With r2SCAN meta-GGA, we obtain for the hexagonal Ti$_3$PtC$_2$ (10$\bar{1}$2) surface (space group #194) a WF of 3.57 eV.

Calculations on the tetragonal Ta$_3$B$_2$ (301) surface (space group #127) with r2SCAN meta-GGA yield a WF of 4.18 eV.

Calculations on the (11-23) surface of Mg2OsCu3 (space group R-3m) with r2SCAN meta-GGA yield a WF of 4.09 eV.

With r²SCAN+D4, we obtain for the monoclinic NbIrMoS$_7$ (40$\bar{1}$) surface (space group #12) a WF of 5.87 eV.

With r2SCAN meta-GGA, we obtain for the monoclinic Er$_2$Mo$_2$C$_3$ (10$\bar{1}$) surface (space group #12) a WF of 3.55 eV.

With r²SCAN+rVV10, we obtain for the tetragonal YbAgS$_2$ (101) surface (space group #141) a WF of 5.53 eV.

With r2SCAN meta-GGA, we obtain for the (10-11) surface of ThAl2 (space group P6/mmm) a WF of 3.99 eV.

With r2SCAN meta-GGA, we obtain for the orthorhombic Hf$_3$CuO (010) surface (space group #63) a WF of 3.68 eV.

Calculations on the (211) surface of Sc4Pd3In (space group Im-3m) with r2SCAN meta-GGA yield a WF of 3.54 eV.

Calculations on the (001) surface of MoPt3Si4 (space group Pnma) with r2SCAN meta-GGA yield a WF of 4.76 eV.

With r2SCAN meta-GGA, we obtain for the monoclinic TiTa$_5$C$_6$ (10$\bar{1}$) surface (space group #12) a WF of 3.54 eV.

With r2SCAN meta-GGA, we obtain for the orthorhombic La$_2$PdCu$_3$ (111) surface (space group #69) a WF of 2.92 eV.

Calculations on the hexagonal Ca$_2$PdGe$_3$ (20$\bar{2}$1) surface (space group #191) with r2SCAN meta-GGA yield a WF of 3.81 eV.

Calculations on the orthorhombic Nb$_3$Mo$_2$Ru (100) surface (space group #65) with r2SCAN meta-GGA yield a WF of 4.45 eV.

With r2SCAN meta-GGA, we obtain for the orthorhombic Y$_3$Zn$_4$Si$_4$ (013) surface (space group #71) a WF of 3.08 eV.

With r2SCAN meta-GGA, we obtain for the orthorhombic ScZr$_4$N$_5$ (105) surface (space group #71) a WF of 2.06 eV.